compound, space group, functional, result
C5H16Cl2O9P2Zn, "P-1, triclinic", r2SCAN+rVV10, conduction-band density-of-states effective mass 9.7 m₀; conduction-band effective DOS at 300 K 7.6e+20 per cm³; energy separation between the two lowest conduction bands 0.00 eV; hole eff. mass 19 m₀; hole DOS mass m_dh 12 m₀; valence band effective density of states N_v at 300 K 1e+21 per cm³
YAg(SO4)2, R-3, r2SCAN meta-GGA, effective mass of electrons 0.75 m₀